{"formula": "amorphous SiO2", "case": "one He atom, at one cell's bottleneck, in a ring of 6 Si and 6 O atoms, centred 2.31 Å from the nearest atom of the undisturbed glass, closest contact He to O 2.47 Å", "xc": "transition-state theory on r2SCAN+rVV10", "remark": "not checked against measurements; a learned potential made the glass; uncertain by an order of magnitude or more", "log10 of the permeability in mol/(m s Pa) (that cell's, dilute gas, 25 °C)": -16.0, "log10 of the permeability in mol/(m s Pa) (that cell's, dilute gas, 200 °C)": -15.0, "log10 of the permeability in mol/(m s Pa) (that cell's, dilute gas, 400 °C)": -14.4, "log10 of the permeability in mol/(m s Pa) (that cell's, dilute gas, 900 °C)": -13.8}